First-principles data

Crystal  Symmetry  Case  Functional  Remark  Result  measured
LiMgFeO3  C2  neutral point defect V(Li), supercell size: 36 atoms, reference: pure elements  mBEEF  doubtful: it includes the strain energy of another functional's geometry  E_f 4.0 eV  -
ZrV4Ru5 (1 1 0) surface  P4/mmm  8.4 Å thick film  MACE-MPA-0 (machine-learned potential)  -  E_surf 2.1 J m⁻²  -
perovskite YTiO3  Pnma  Ru substituting for Ti, 1 in 8  GAM  -  total magnetization of the cell 6 μB; highest spin magnetic moment among all atomic sites 0.825 μB  -
MgZr2Al  P4/mmm  neutral Al vacancy, 36-atom cell  TM  -  D(E) averaged from about 0.4 eV below to about 0.4 eV above EF 0.875 states/eV per atom  -
Cs3CoCl5  I4/mcm  -  r²SCANh  -  calculated widest DOS gap near the Fermi level EF 3.824 eV; calculated HOMO-LUMO energy gap ΔEHL 3.824 eV; highest spin magnetic moment among all atomic sites 2.638 μB  ordered moment = 3.2 μB (tetragonal, for Co, neutron diffraction)
UCoGa5  P4/mmm  neutral point defect U(Co), 28 atoms/cell  DFT-PBEsol  doubtful  average nearest-neighbor outward relaxation at the defect site 0.193 Å; largest displacement magnitude among host-lattice atoms 0.384 Å  -
Ta2RuSi2  C2/m  point defect Zr(Ta) (10-fold site), 1 in every 12 substituted  DFT-PBEsol  -  D(E) averaged from about 0.4 eV below to about 0.4 eV above EF 0.479 states/eV per atom  -
Ti2CSb (10-10) surface  P63/mmc  11.1 Å thick film  r²SCAN+SOC  -  D(E) averaged from about 0.2 eV below to about 0.2 eV above EF 0.786 states/eV per atom  -
wurtzite zinc sulphide  -  neutral point defect V(Zn), 36 atoms/cell  DFT-r2SCAN  doubtful: the moment doesn't fit the electron count, so bands are partly filled on this k-mesh  total magnetization of the cell 1.25 μB; highest spin magnetic moment among all atomic sites 0.173 μB  -
Hf3Si2  P4/mbm  point defect Ir(Si), 1 in every 12 substituted  DFT-PBEsol  -  D(E) averaged from about 0.4 eV below to about 0.4 eV above EF 0.688 states/eV per atom  -
VRuCoSi3  R3m  neutral point defect Va(Ru), 24 atoms/cell  DFT-PBEsol  -  D(E) averaged from about 0.4 eV below to about 0.4 eV above EF 0.555 states/eV per atom  -
Co4PdNi  Amm2  -  DFT-PBEsol  -  D(E) averaged from about 0.2 eV below to about 0.2 eV above EF 0.889 states/eV per atom; spin polarization around the Fermi energy -66.58 %; highest spin magnetic moment among all atomic sites 1.762 μB  -
K2HfH6 (10-10) surface  P-62m  5.4 Å thick film  WC  doubtful: it includes the strain energy of another functional's geometry  E_surf 0.4 J m⁻²  -
Pt7Au2  P-31m  (0001) surface, 6.9 Å film  vdW-DF-C09  -  D(E) averaged from about 0.2 eV below to about 0.2 eV above EF 1.783 states/eV per atom  -
NiZnAs  F-43m  point defect Ag(Ni), 1 in every 8 substituted  DFT-HSE06  doubtful: it includes the strain energy of another functional's geometry  substitution energy 1.2 eV  -
PdNiPtSi2  Pmc21  -  DFT-r2SCAN  -  aggregate shear-wave velocity VS 1.983 km s⁻¹; Debye characteristic temperature from elastic data 282.3 K  -
Sc5SbSe5  C2/m  -  DFT-PBEsol  -  bulk modulus B0 70 GPa  -
Rh2Co4Pt (11-20) surface  R3m  6.5 Å thick film  DFT-r2SCAN  -  net spin moment 1.4 μB/atom  -
ZrV2B2  I4/mmm  point defect Mo(V), 1 in every 10 substituted  DFT-HSE06  -  D(E) averaged from about 0.4 eV below to about 0.4 eV above EF 0.331 states/eV per atom  -
TiMoC  -  thin (110)-oriented layer, approximately 8 Å thick, with V on the outermost Ti sites  DFT-r2SCAN  -  work function 3.8 eV  -
CaCu3O4  Cmmm  point defect S(O), doped with 25% sulfur  DFT (LDA)  -  calculated widest DOS gap near the Fermi level EF 0.360 eV; calculated HOMO-LUMO energy gap ΔEHL 0.000 eV  -
MnFe2PtCo2  P2/m  -  DFT (LDA)  -  D(E) averaged from about 0.4 eV below to about 0.4 eV above EF 1.040 states/eV per atom; spin polarization around the Fermi energy -60.98 %; highest spin magnetic moment among all atomic sites 3.267 μB  -
ordered CaZn2Ga1.5Al0.5  P-4m2  point defect Li(Zn) (site 2 of 3), 1 in every 16 substituted  DFT-r2SCAN  -  substitution energy 0.2 eV  -
IrCo2Ni2Al5  P4mm  (110) surface, 8.2 Å film  r²SCAN+rVV10  -  work function 5.0 eV  -